* gaseous CoF(NH2), name: amidofluorocobalt: B2GP-PLYP-D3(BJ)//ωB97X-D3(BJ) (remark: not checked against measurements; a ground state's spin is unsure) adiabatic IE 9.30 eV
* gaseous Al(NEt2), name: (diethylamido)aluminium: ωB97M-V//ωB97X-D3(BJ) (remark: not checked against measurements) adiabatic IE 7.67 eV
* gaseous HfF4(NCMe), name: (acetonitrile)tetrafluorohafnium: B2GP-PLYP-D3(BJ)//ωB97X-D3(BJ) (remark: not checked against measurements) adiabatic ionisation potential (AIP) for forming the rearranged cation 11.33 eV, adiabatic electron affinity (AEA) 0.70 eV, vertical detachment energy of the anion 2.68 eV
* gaseous Mo(iPr)F5, name: pentafluoro(isopropyl)molybdenum: B2GP-PLYP-D3(BJ)//ωB97X-D3(BJ) (remark: not checked against measurements; DFT may falsely share the charge between the ion's pieces) adiabatic ionisation energy (cation relaxes to weakly associated fragments) 7.93 eV
* gaseous tBuCOOH, name: pivalic acid: r²SCAN-D4//ωB97X-D3(BJ) adiabatic IE 9.42 eV
* gaseous Ta(NEtMe)2, name: bis(ethylmethylamido)tantalum: B2GP-PLYP-D3(BJ)//ωB97X-D3(BJ) (remark: not checked against measurements; a ground state's spin is unsure) adiabatic ionisation potential (AIP) for forming the rearranged cation 5.47 eV
* gaseous SnMe2(CH2tBu), name: dimethyl(neopentyl)tin: ωB97M-V//ωB97X-D3(BJ) (remark: not checked against measurements) adiabatic IE 6.03 eV
* gaseous Mg(NMe2), name: (dimethylamido)magnesium: ωB97M-V//ωB97X-D3(BJ) (remark: not checked against measurements; a ground state's spin is unsure) adiabatic IE 6.84 eV
* gaseous C5F7 (SMILES F[C]1C(F)=C(F)C(F)(F)C1(F)F): ωB97M-V//ωB97X-D3(BJ) (remark: not checked against measurements) adiabatic IE 8.58 eV
* gaseous Ga(iPr), name: isopropylgallium: r²SCAN-D4//ωB97X-D3(BJ) (remark: not checked against measurements) adiabatic IE 6.89 eV
* gaseous P(tBu)Cl2, name: (tert-butyl)dichlorophosphine: ωB97M-V//ωB97X-D3(BJ) (remark: not checked against measurements) adiabatic IE 8.69 eV, adiabatic electron affinity (AEA) 0.72 eV, vertical detachment energy of the anion 2.67 eV
* gaseous SnCl(AsH3), name: (arsine)chlorotin: ωB97M-V//ωB97X-D3(BJ) (remark: not checked against measurements) adiabatic IE 6.41 eV
* gaseous BH2(NMe2), name: (dimethylamino)borane: B2GP-PLYP-D3(BJ)//ωB97X-D3(BJ) (remark: not checked against measurements) adiabatic IE 9.16 eV
* gaseous CHCHO: ωB97M-V//ωB97X-D3(BJ) (remark: not checked against measurements; a species has a lower, rearranged form) adiabatic ionisation potential (AIP) for forming the rearranged cation 6.33 eV
* gaseous CrOBr, name: bromooxochromium: ωB97M-V//ωB97X-D3(BJ) (remark: not checked against measurements; a ground state's spin is unsure) adiabatic IE 9.19 eV
* gaseous Ni(MeCp)(allyl), name: (allyl)(methylcyclopentadienyl)nickel: ωB97M-V//ωB97X-D3(BJ) (remark: not checked against measurements) adiabatic ionisation potential (AIP) for forming the rearranged cation 6.60 eV, adiabatic electron affinity (AEA) 0.44 eV
* gaseous GeCl3(NEt2), name: trichloro(diethylamino)germane: B2GP-PLYP-D3(BJ)//ωB97X-D3(BJ) (remark: not checked against measurements; the ion is at best metastable) adiabatic IE 8.24 eV
* gaseous AsH2Br, name: bromoarsine: CCSD(T)//ωB97X-D3(BJ) (remark: not checked against measurements) adiabatic IE 9.65 eV, adiabatic electron affinity (AEA) 1.08 eV, vertical detachment energy of the anion 2.24 eV
* gaseous PH(OEt), name: ethoxohydridophosphorus: ωB97M-V//ωB97X-D3(BJ) (remark: not checked against measurements) adiabatic IE 7.60 eV
* gaseous AsHEt, name: ethylhydridoarsenic: ωB97M-V//ωB97X-D3(BJ) adiabatic IE 7.87 eV
* gaseous SnCl2(OtBu), name: (tert-butoxo)dichlorotin: ωB97M-V//ωB97X-D3(BJ) (remark: not checked against measurements; the ion is at best metastable) adiabatic IE 8.00 eV
* gaseous NHCl2, name: dichloroamine: B2GP-PLYP-D3(BJ)//ωB97X-D3(BJ) (remark: not checked against measurements) adiabatic IE 9.48 eV, adiabatic electron affinity (anion is a weakly bound complex of fragments) 2.32 eV, vertical detachment energy of the anion (weakly bound fragments) 4.29 eV
* gaseous AlH2(NHtBu), name: (tert-butylamido)dihydridoaluminium: B2GP-PLYP-D3(BJ)//ωB97X-D3(BJ) (remark: not checked against measurements) adiabatic IE 8.35 eV
* gaseous CoF(OH), name: fluoro(hydroxo)cobalt: ωB97M-V//ωB97X-D3(BJ) (remark: not checked against measurements) adiabatic IE 10.24 eV, EA (vertical) 1.49 eV, adiabatic electron affinity (AEA) 1.61 eV, vertical detachment energy of the anion 1.81 eV
* gaseous H2S, name: hydrogen sulfide: PBE0-D3(BJ)//ωB97X-D3(BJ) (remark: not checked against measurements) adiabatic IE 10.31 eV
* gaseous PbF4, name: lead tetrafluoride: B2GP-PLYP-D3(BJ)//ωB97X-D3(BJ) (remark: not checked against measurements) adiabatic IE 13.74 eV, EA (vertical) 3.31 eV, adiabatic electron affinity (AEA) 4.12 eV, vertical detachment energy of the anion 4.82 eV
* gaseous Ge2H6, name: digermane: PBE0-D3(BJ)//ωB97X-D3(BJ) (remark: not checked against measurements) adiabatic IE 9.19 eV
* gaseous Fe(CO)4, name: tetracarbonyliron: CCSD(T)//ωB97X-D3(BJ) (remark: a ground state's spin is unsure) adiabatic IE 7.44 eV
* gaseous SnCl3(OEt), name: trichloro(ethoxo)tin: B2GP-PLYP-D3(BJ)//ωB97X-D3(BJ) (remark: not checked against measurements; the ion is at best metastable) adiabatic IE 9.88 eV
* gaseous Cu(NH2)2, name: diamidocopper: PBE0-D3(BJ)//ωB97X-D3(BJ) (remark: not checked against measurements) adiabatic ionisation potential (AIP) for forming the rearranged cation 7.83 eV
* gaseous AlH(iBu), name: hydrido(isobutyl)aluminium: CCSD(T)//ωB97X-D3(BJ) adiabatic IE 6.17 eV
* gaseous GaEt2Cl, name: chlorodiethylgallium: CCSD(T)//ωB97X-D3(BJ) (remark: not checked against measurements) adiabatic IE 8.85 eV, adiabatic electron affinity (AEA) 0.50 eV, vertical detachment energy of the anion 1.49 eV